Calculated properties

crystal  space group  system  theory  remark  result
GaAl2As3  I-4m2  -2% axial strain in the [001] direction  GGA-PBEsol  -  E_strained − E_unstrained 2.070 meV atom⁻¹; uniaxial stress (+ tensile, − compressive) -1.407 GPa
β-MoB  Cmcm  +1.6% biaxial strain in the (001) plane, other dimensions held  r²SCAN  doubtful  E_strained − E_unstrained 11.97 meV atom⁻¹
Sr3Al2As3P  C2  -2.4% axial strain in the [100] direction  BEEF-vdW  -  E_strained − E_unstrained 3.527 meV atom⁻¹; uniaxial stress (+ tensile, − compressive) -1.683 GPa
antiperovskite Sr3SnO  -  -1.6% axial strain in the [001] direction  optPBE-vdW  -  E_strained − E_unstrained 1.935 meV atom⁻¹; uniaxial stress (+ tensile, − compressive) -1.398 GPa
B20 CoSi  P213  +3% uniaxial strain along [111]  GFN1-xTB (tight binding)  -  E_strained − E_unstrained 5.343 meV atom⁻¹; uniaxial stress (+ tensile, − compressive) 4.859 GPa
ordered Ga0.75Al0.25Sb  Amm2  +2.4% axial strain in the [001] direction  PET-OMAD-S (machine-learned potential)  -  E_strained − E_unstrained 2.563 meV atom⁻¹; uniaxial stress (+ tensile, − compressive) 1.215 GPa
Ba2ScBiO6  R-3  +2% equibiaxial strain in (0001), other strain components zero  HSE  doubtful  E_strained − E_unstrained 11.71 meV atom⁻¹; mean in-plane normal stress in the tension-positive convention 6.131 GPa
aluminum nitride  R3m  -0.8% axial strain in the [0001] direction  r²SCAN  -  E_strained − E_unstrained 0.931 meV atom⁻¹; uniaxial stress (+ tensile, − compressive) -3.358 GPa
LiC2O2  C2/m  (010) in-plane biaxial strain of +2%  r²SCAN  -  E_strained − E_unstrained 2.813 meV atom⁻¹; mean in-plane normal stress in the tension-positive convention 1.986 GPa
CsKBe2Br6  Cm  -0.75% biaxial strain in the (100) plane  mBEEF  -  E_strained − E_unstrained 0.570 meV atom⁻¹; mean in-plane normal stress in the tension-positive convention -0.284 GPa
zircon-type lutetium orthovanadate  I4_1/amd  +2% [110] uniaxial strain, lateral dimensions fixed  PET-MAD-S 1.6 (machine-learned potential)  -  E_strained − E_unstrained 2.758 meV atom⁻¹; uniaxial stress (+ tensile, − compressive) 3.352 GPa
ordered Sn0.1Ge0.3Si0.6  R3m  (0001) in-plane biaxial strain of -1.2%  GGA-PBEsol  -  E_strained − E_unstrained 3.279 meV atom⁻¹; mean in-plane normal stress in the tension-positive convention -1.990 GPa
CuInSiS4  I-4  +0.5% biaxial strain in the (001) plane  r²SCAN  -  E_strained − E_unstrained 0.147 meV atom⁻¹; mean in-plane normal stress in the tension-positive convention 0.216 GPa
Sr2Ca2SbBiO  I4mm  +2% uniaxial strain along [001]  MACE-MPA-0 (machine-learned potential)  -  E_strained − E_unstrained 2.577 meV atom⁻¹; uniaxial stress (+ tensile, − compressive) 1.410 GPa
RbBe2F5  C2  +2.25% [001]/[010] shear strain  PET-OMAD-S (machine-learned potential)  -  E_strained − E_unstrained 0.289 meV atom⁻¹; shear stress τ 0.289 GPa
TaPd5  Cmmm  (010) in-plane biaxial strain of +2.4%  MACE-MPA-0 (machine-learned potential)  -  E_strained − E_unstrained 12.09 meV atom⁻¹; mean in-plane normal stress in the tension-positive convention 4.850 GPa
LiTlZrF6  P312  +3% biaxial strain in the (0001) plane  GGA-PBEsol  -  E_strained − E_unstrained 4.602 meV atom⁻¹; mean in-plane normal stress in the tension-positive convention 1.393 GPa
tetragonal lead titanate  -  +4.5% equibiaxial strain in (110), other strain components zero  r²SCAN  -  E_strained − E_unstrained 31.11 meV atom⁻¹; mean in-plane normal stress in the tension-positive convention 8.003 GPa
Cs2BaCaZnSe4  Cm  +3% biaxial strain in the (010) plane  BEEF-vdW  -  E_strained − E_unstrained 5.861 meV atom⁻¹; mean in-plane normal stress in the tension-positive convention 0.803 GPa
CoPd3  P4/mmm  +2% equibiaxial strain in (001), other strain components zero  CHGNet 0.3.0 (machine-learned potential)  -  E_strained − E_unstrained 10.58 meV atom⁻¹; mean in-plane normal stress in the tension-positive convention 5.602 GPa
In5Al2P4As3  R3m  (0001) in-plane biaxial strain of +2.4%  r2SCAN+D4  -  E_strained − E_unstrained 12.78 meV atom⁻¹; mean in-plane normal stress in the tension-positive convention 3.292 GPa
TeO3  R-3c  -0.8% uniaxial strain along [0001]  r²SCAN  -  E_strained − E_unstrained 0.506 meV atom⁻¹; uniaxial stress (+ tensile, − compressive) -1.715 GPa
BaMgOPo  P63mc  +2% biaxial strain in the (0001) plane  r2SCAN+D4  -  E_strained − E_unstrained 6.109 meV atom⁻¹; mean in-plane normal stress in the tension-positive convention 1.677 GPa
MgAgCl3  P-31m  (11-20) in-plane biaxial strain of +2.4%  r²SCAN  -  E_strained − E_unstrained 3.045 meV atom⁻¹; mean in-plane normal stress in the tension-positive convention 0.858 GPa
wurtzite aluminum arsenide  -  -2.4% axial strain in the [0001] direction  GFN1-xTB (tight binding)  -  E_strained − E_unstrained 4.633 meV atom⁻¹; uniaxial stress (+ tensile, − compressive) -2.845 GPa
Sr2MnO2Cl2  I4/mmm  +1.6% [001] uniaxial strain, lateral dimensions fixed  PET-OMat-S (machine-learned potential)  -  E_strained − E_unstrained 0.924 meV atom⁻¹; uniaxial stress (+ tensile, − compressive) 0.900 GPa
MgZn3Se3Te  P3m1  (11-20) in-plane biaxial strain of -1%  r²SCAN  -  E_strained − E_unstrained 1.543 meV atom⁻¹; mean in-plane normal stress in the tension-positive convention -0.985 GPa
AlB5P5As  Pm  +2% [010] uniaxial strain, lateral dimensions fixed  rMS-RPBEl  -  E_strained − E_unstrained 4.643 meV atom⁻¹; uniaxial stress (+ tensile, − compressive) 5.664 GPa
Sc3InN4  Pmmm  +2.4% biaxial strain in the (010) plane, other dimensions held  r²SCAN  -  E_strained − E_unstrained 18.25 meV atom⁻¹; mean in-plane normal stress in the tension-positive convention 10.09 GPa
Sr2Sb2O7  Imma  -0.8% biaxial strain in the (001) plane  MACE-MPA-0 (machine-learned potential)  -  E_strained − E_unstrained 1.600 meV atom⁻¹; mean in-plane normal stress in the tension-positive convention -2.303 GPa
Ag5Sn  R32  (10-10) in-plane biaxial strain of +1.2%  PET-OMAD-S (machine-learned potential)  -  E_strained − E_unstrained 1.682 meV atom⁻¹; mean in-plane normal stress in the tension-positive convention 1.396 GPa
insoluble anhydrite (calcium sulfate)  -  -0.8% axial strain in the [100] direction  GGA-PBEsol  -  E_strained − E_unstrained 0.303 meV atom⁻¹; uniaxial stress (+ tensile, − compressive) -0.965 GPa